DFT (r2SCAN) run on Au6PtAg (I4/mmm), in the unit cell of MgPtAu6 finished: compression modulus = 166 GPa